Task: estimate the HSE06 result for a neutral Ge-on-Al antisite in YAlGe (space group I4/mmm) (30-atom cell, from the pure elements) (remark: doubtful: it includes the strain energy of another functional's geometry).
Answer: formation enthalpy 0.57 eV

Task: estimate the SCAN+rVV10 result for neutral Ga on the In site (site 1 of 4) in As4 Ga1 In4 Sb1 (space group Imm2) (30-atom cell, chemical potentials of the pure elements) (remark: doubtful: it includes the strain energy of another functional's geometry).
Answer: formation enthalpy 0.02 eV

Task: estimate the MACE-MPA-0 (machine-learned potential) result for a neutral O interstitial in Sr2PbGe2 (space group Cmmm) (30-atom cell, from the pure elements).
Answer: formation enthalpy -3.44 eV

Q: What does r2SCAN give for a neutral Zr self-interstitial in As4 Hf1 Pd4 Ti1 Zr1 (space group P1) (33-atom cell, chemical potentials of the pure elements)?
A: The formation enthalpy is -1.58 eV.